First-principles data

Compound  System  Method  Remark  Result
cubic Dy2O3  Co-on-Dy substitution, site 8a, first shell 6 × O at 2.28 Å on average, μi = μi(elemental)  HSE06  a hybrid suits this metal reservoir poorly; the guest's 4f shell is frozen; not checked against measurements  E_form (EF at midgap) 6.25 eV; defect charge state q (EF at midgap) -1 e; formation energy at the VBM for charge state +2 5.72 eV; formation energy at the VBM for charge state +1 5.97 eV; formation energy at the VBM for charge state 0 6.80 eV; formation energy at the VBM for charge state -1 8.98 eV
an extra F atom in amorphous Ru70Ta30  in one cell, at the highest saddle of the easiest endless path, with nearby atoms Ta 2.04, Ta 2.06, Ru 2.24 Å away  r2SCAN  a learned potential made the glass  lowest of three F normal-mode frequencies (imaginary), host fixed 89 1/cm; F local vibrational mode (LVM) frequency (middle of three, fixed host) 223 1/cm; fluorine vibrational wavenumber in the fixed host (highest of three modes) 544 1/cm